Computed values

At the r2SCAN+U+rVV10 level, monoclinic Cs₃NiCl₅ (No. 12) shows a distance between the nearest nickel and chlorine atoms of 2.25 Å and a distance between the nearest cesium and chlorine atoms of 3.39 Å.
At the r2SCAN+rVV10 level, rhombohedral CsLi₂ScI₆ (No. 148) shows a distance between the nearest scandium and iodine atoms of 2.89 Å, a distance between the nearest lithium and iodine atoms of 2.95 Å and a distance between the nearest cesium and iodine atoms of 3.81 Å.
According to r2SCAN meta-GGA, La4CuN2 (Cmcm) has a distance between the nearest lanthanum and nitrogen atoms of 2.49 Å and a distance between the nearest lanthanum and copper atoms of 2.88 Å.
At the r2SCAN meta-GGA level, hexagonal Co₂Pd₆Cu (No. 187) shows a distance between the nearest cobalt and palladium atoms of 2.60 Å and a distance between the nearest palladium and copper atoms of 2.63 Å.
According to r2SCAN meta-GGA, cubic La₁₂Co₆Cu (No. 204) has a minimum Co–Co interatomic distance of 2.28 Å, a distance between the nearest lanthanum and cobalt atoms of 2.77 Å and a distance between the nearest lanthanum and copper atoms of 3.67 Å.
At the r2SCAN meta-GGA level, monoclinic NiMn₂N₂ (No. 12) shows a distance between the nearest nickel and nitrogen atoms of 1.84 Å and a distance between the nearest manganese and nitrogen atoms of 1.92 Å.
According to r2SCAN meta-GGA, Pd7Ga3 (C2/m) has a distance between the nearest palladium and gallium atoms of 2.52 Å.
According to r2SCAN meta-GGA, tetragonal La₄Co₂Rh (No. 122) has a distance between the nearest lanthanum and cobalt atoms of 2.69 Å and a distance between the nearest lanthanum and rhodium atoms of 2.83 Å.